First-principles data

compound, space group, case, functional, remark, result, experimental value
Mg2Zn3O5, Cm, "neutral Zn vacancy (site 2 of 3), 30-atom cell", DFT (LDA), -, net spin magnetisation per cell 2 Bohr magnetons; highest spin moment of any atom 0.316 Bohr magnetons, -
Ge7Si3, R3m, -, MACE-MPA-0 (machine-learned potential), -, compression modulus 77 GPa, -
ordered Hf₀.₇₅Zr₀.₂₅O₂, "I-42m, tetragonal", "neutral O-site vacancy (V_O) (site 1 of 2), supercell of 24 atoms", DFT-r2SCAN, -, average displacement of first-nearest-neighbor atoms away from the defect site -0.049 Å; maximum change in position of a host atom 0.114 Å, -
CsRbO2, Imm2, "(100) surface, 6.3 Å film", HSE06@PBE, -, VBM depth below vacuum 3.21 eV, -
CrIBr₂, -, isolated sheet, DFT-PBEsol, doubtful: the cell and its end members may not have kept one structure, alloy formation energy referenced to the corresponding CrI₃ and CrBr₃ sheets 6.442 meV atom⁻¹, -
carobbiite (KF), -, "(110)-oriented surface, 9.4 Å slab", DFT (LDA), -, VBM depth below vacuum 5.90 eV, KF (Fm-3m): ionisation energy = 10.44 eV (photoelectric threshold)
orthorhombic InS, Pnnm, "(001) surface, 5.9 Å film", DFT-PBEsol, -, VBM depth below vacuum 5.51 eV, -
HfO₂, -, "thin (100)-oriented layer, approx. thickness 8 Å, Se instead of the outermost O", HSE06@PBE, -, EA 4.39 eV, -